* gaseous As(OH)(OiPr)2, name: hydroxydiisopropoxyarsine: B2GP-PLYP-D3(BJ)//ωB97X-D3(BJ) (remark: not checked against measurements) vertical ionisation energy (VIE) 9.74 eV, ionization energy (adiabatic) 8.83 eV, AEA to a weakly bound anionic complex of fragments 0.40 eV, vertical detachment energy (VDE) of the anion as a loosely bound fragment complex 1.67 eV
* gaseous MnCp(CO)2(CNMe), name: dicarbonyl(cyclopentadienyl)(methyl isocyanide)manganese: PBE0-D3(BJ)//ωB97X-D3(BJ) (remark: not checked against measurements; the double hybrid and the other functionals disagree) vertical ionisation energy (VIE) 6.84 eV, ionization energy (adiabatic) 6.63 eV
* gaseous Sc(NHMe)3, name: tris(methylamido)scandium: r2SCAN-D4//ωB97X-D3(BJ) (remark: not checked against measurements) vertical ionisation energy (VIE) 7.23 eV, ionization energy (adiabatic) 7.27 eV
* gaseous In(OH)(Me-amd)2, name: bis(N,N'-dimethylacetamidinato)(hydroxo)indium: B2GP-PLYP-D3(BJ)//ωB97X-D3(BJ) (remark: not checked against measurements) vertical ionisation energy (VIE) 7.55 eV, ionization energy (adiabatic) 7.09 eV, adiabatic electron affinity (AEA) for forming the rearranged anion 0.05 eV, vertical detachment energy of the rearranged negative ion 2.37 eV